Computed values

V$_{2}$CSe$_{2}$ (space group P$\bar{3}$m1) by r²SCAN+rVV10 => ρ × λ (worst axis) 415 ×10⁻¹⁶ Ω m²
Ti$_{2}$Nb$_{4}$Ga$_{3}$C$_{3}$ (space group C2/c) by r2SCAN => ρ × λ (worst axis) 28.1 ×10⁻¹⁶ Ω m²
Mg$_{2}$Rh$_{5}$B$_{3}$ (space group P4/mbm) by r2SCAN => ρ × λ (worst axis) 22.2 ×10⁻¹⁶ Ω m²
Hf$_{2}$RuIr (space group Cmcm) by r2SCAN => ρ × λ (worst axis) 26.1 ×10⁻¹⁶ Ω m²
Y$_{5}$ZrRh$_{6}$ (space group Immm) by r2SCAN => ρ × λ (worst axis) 15.1 ×10⁻¹⁶ Ω m²
Sr$_{2}$MgNi$_{3}$Sn$_{4}$ (space group P$\bar{4}$m2) by r2SCAN => ρ × λ (worst axis) 25.5 ×10⁻¹⁶ Ω m²
La3In2Al2 (space group C2/m) by r2SCAN => ρ × λ (worst axis) 34.5 ×10⁻¹⁶ Ω m², spin polarization of the current 12 %
Ba$_{2}$Ca$_{2}$Sb$_{2}$F (space group I4/mmm) by r²SCAN+rVV10 => ρ × λ (worst axis) 82.0 ×10⁻¹⁶ Ω m², spin polarization of the current 68 %